Computed values

Ga3B3N5As (space group Cm), +2.4% uniaxial strain along [100] by HSE06@PBE → calculated min. direct gap 1.354 eV
PrNi2B2C (space group I4/mmm), +2.4% biaxial strain in the (110) plane by SevenNet-0 (machine-learned potential) → energy relative to the unstrained structure 12.45 meV per atom, mean in-plane stress σ∥ (positive = tensile) 7.113 GPa